DFT results

Compound & Symmetry & Method & Remark & E_f [eV atom⁻¹] \\
\hline
Hf2TiNbSi4 & Pmmm & MACE-MPA-0 (machine-learned potential) & - & -0.43 \\
NiIrSi₄ & P4/mmm & PET-OMat-S (machine-learned potential) & - & -0.44 \\
GeSiO4 & R-3m & AM05 & doubtful: it includes the strain energy of another functional's geometry & -2.09 \\
AlTlMg₂ & F-43m & GGA-PBE & - & 0.14 \\
SnPbK₂I₆ & P4/mmm & PET-OMat-S (machine-learned potential) & - & -0.99 \\
ZnCoFeSi & F-43m & GGA-PBE & - & 0.03 \\
PtAu₂ & P6₃/mmc & GGA-PBE & doubtful: it includes the strain energy of another functional's geometry & 0.17 \\
ordered Ge₁.₅Si₀.₅C & P3m1 & TPSS & doubtful: it includes the strain energy of another functional's geometry & 0.32 \\
ordered InTe₀.₂₅Se₀.₅S₀.₂₅ & P3m1 & DFT-LDA & - & -0.46 \\
AgYOS & R3m & GGA-PBEsol & - & -1.77 \\
GaIn₆Sb & P-6m2 & LDA+SOC & doubtful: it includes the strain energy of another functional's geometry & 0.09 \\
Hf4CN & P2/c & SevenNet-0 (machine-learned potential) & - & -0.99 \\